## tetragonal Be<sub>3</sub>MgSe<sub>4</sub> (P-4m2)
HSE06 results
computed band gap: 3.49 eV

## monoclinic AuBiPb<sub>3</sub>S<sub>5</sub> (Cm)
HSE06 with spin-orbit coupling results
uniaxial spin fraction at the CB edge (HSE06): 77 %
spin splitting at the bottom of the conduction band with the HSE06 hybrid functional: 23 meV
HSE06 band-gap energy (SOC included): 0.98 eV
HSE06 share of the spin texture along one axis near the VBM: 68 %
valence-band-edge spin splitting calculated with HSE06: 22 meV
coefficient of the k-linear term in the valence-band-edge spin splitting calculated with HSE06: 0.19 eV Å

## ZnB₂Se₄(103) surface (I-4)
r2SCAN results
γ<sub>surf</sub>: 0.39 J/m²

## 2H-NbLiSe<sub>2</sub>
HSE06 with spin-orbit coupling where it matters, at 300 K results
electron density-of-states effective mass (HSE06): 1.73 m0

## tetragonal Pt<sub>3</sub>ScB (P4/nmm)
r2SCAN results
cell volume per atom: 15.0 Å³ per atom

## hexagonal NbNaO<sub>2</sub> (P6<sub>3</sub>/mmc)
r2SCAN results
net magnetization: 0.00 μB/atom

## monoclinic TaSn<sub>2</sub>Pb<sub>4</sub>AsO<sub>13</sub> (C2)
r2SCANh results
formation enthalpy: -1.79 eV per atom

## tetragonal LiCsS (P4/nmm)
r2SCAN results
compression modulus: 23 GPa

## orthorhombic RhAlMgO<sub>4</sub> (Imma)
r2SCAN results
cell volume per atom: 10.3 Å³ per atom

## trigonal AlMgCaCN (P3m1)
r2SCAN results
net magnetization: 0.00 μB/atom

## monoclinic GaRb<sub>2</sub>CsOS<sub>2</sub>(001) slab (P2<sub>1</sub>/c)
r2SCAN results
γ<sub>surf</sub>: 0.30 J/m²

## monoclinic V<sub>4</sub>CaO<sub>11</sub> (C2/m)
HSE06 results
computed band gap: 3.71 eV

## orthorhombic lead sesquioxide (Pnma), temperature: 300
r2SCAN results
lattice thermal conductivity κ<sub>L</sub> in the c direction at room temperature from the phonon BTE with the r2SCAN functional: 1.30 W/(m K)

## Mo3Ir (Pm-3n), (210) surface
r2SCAN results
γ<sub>surf</sub>: 2.98 J/m²

## orthorhombic Mg<sub>2</sub>CuO<sub>3</sub> (Immm)
r2SCAN+U results
cell volume per atom: 9.3 Å³ per atom

## zeta-vanadium(V) oxide
r2SCAN results
net magnetization: 0.00 μB/atom

## Ag2MgGeS4 (Pc), (101) surface
r2SCAN results
γ<sub>surf</sub>: 0.48 J/m²

## 3R-niobium disulfide
rev-vdW-DF2 results
volumetric mass density: 4.51 g/cm^3
ΔE vs. competing phases: 10 meV per atom
DOS at the Fermi level: 0.94 per eV per atom
lab value: density 4.4 g/cm³ (rhombohedral, 298 K)

## La2YGa3Al2O12 (I41/acd)
HSE06 results
computed band gap: 5.27 eV

## trigonal Zr<sub>2</sub>MnCl<sub>6</sub> (P-3m1), temperature: 300
Boltzmann equation in r2SCAN+U+rVV10 results
remark: without scattering by spins
orientation-averaged phonon thermal conductivity at room temperature calculated with vdW-corrected r²SCAN+U: 14.1 W/(m K)
lowest directional κ<sub>L</sub> at room temperature (r2SCAN+U, phonon BTE): 0.86 W/(m K)
lattice thermal conductivity anisotropy κ<sub>max</sub>/κ<sub>min</sub> at room temperature (r2SCAN+U, BTE): 24.06

## tetragonal Al<sub>3</sub>AsP<sub>2</sub> (I-4m2), carriers: electrons
PBEsol, with HSE06's band energies results
best-axis electron mobility from a full-matrix-element calculation: 660 cm²/(V s)
basal-plane electron mobility (tetragonal, trigonal or hexagonal crystal): 660 cm²/(V s)
electron weighted mobility μ<sub>w</sub> (mobility × DOS mass^(3/2)): 310 cm²/(V s)
momentum relaxation time τ<sub>m</sub> of electrons: 120 fs
magnitude of the thermoelectric power α for electron doping of 10¹⁸ cm⁻³ within that model: 400 μV K⁻¹
electron density-of-states effective mass (HSE06): 0.63 m0

## BaThAsP (R3m), temperature: 300
Boltzmann equation in PET-MAD, on a structure that the potential relaxed and DFT didn't results
orientationally averaged κ<sub>ph</sub> at room temperature from the BTE with MLIP force constants: 6.05 W/(m K)
largest eigenvalue of the κ<sub>l</sub> tensor at room temperature (MLIP + BTE): 6.65 W/(m K)
Boltzmann-transport lattice thermal conductivity κ<sub>l</sub> along the poorest-conducting direction at room temperature from a machine-learned force field: 4.83 W/(m K)
MLIP-based Boltzmann-transport lattice thermal conductivity anisotropy (highest/lowest direction) at room temperature: 1.38
mean phonon thermal conductivity κ<sub>ph</sub> at room temperature for isotopically pure material (Boltzmann transport, machine-learned force field): 6.08 W/(m K)
avg. phonon linewidth/frequency (300 K, BTE, ML potential): 0.92 %

## tetragonal zirconium diboride (I4<sub>1</sub>/amd)
r2SCAN results
intrinsic resistivity at 300 K: 6.2 μΩ cm
lab value: ZrB2 (hexagonal, P6/mmm): resistivity 9.2 μΩ cm

## rhombohedral FeAlB<sub>2</sub>O<sub>6</sub> (R-3), temperature: 300
r2SCAN+U results
four-phonon scattering fraction for heat-carrying modes at room temperature from the Boltzmann transport equation with r2SCAN+U: 3.3 %
phonon mean free path at 50% cumulative lattice thermal conductivity at room temperature (BTE, r2SCAN+U): 45.6 nm

## monoclinic HgCu<sub>2</sub>SiTeS<sub>3</sub> (Cm)
r2SCAN results
largest eigenvalue of κ<sub>lat</sub> (r2SCAN, phonon BTE, T = 300 K): 1.18 W/(m K)

## cubic lutetia (Ia-3)
r2SCAN results
largest eigenvalue of κ<sub>lat</sub> (r2SCAN, phonon BTE, T = 300 K): 13.79 W/(m K)

## triclinic V<sub>2</sub>TiO<sub>7</sub> (P1)
r2SCAN+U results
high-frequency dielectric constant: 5.92
lowest optical phonon frequency: 79 cm-1
maximum zone-center phonon frequency with LO-TO splitting: 1073 cm-1
largest principal refractive index: 2.52
max. principal BEC of Ti: 9.37 e

## monoclinic RhRuZrY<sub>4</sub>N(30-1) slab (C2)
PBEsol results
work function Φ: 3.17 eV

## rock salt lutetium monotelluride (Fm-3m)
r2SCAN+rVV10, from the optical spectrum results
conduction-electron plasma energy: 6.21 eV

## triclinic ordered Sn<sub>0.8</sub>Si<sub>0.2</sub>Te (P1)
r2SCAN+rVV10 results
formation enthalpy: -0.16 eV per atom

## MnTiGeO₅ (P-1)
HSE06, on the structure from r2SCAN+U, of the electrons alone, at long wavelengths results
optical birefringence: 0.117
n: 2.034

## cubic Mo<sub>2</sub>ZnO<sub>4</sub> (F-43m), spin-restricted
r2SCAN+U results
formation enthalpy: -1.58 eV per atom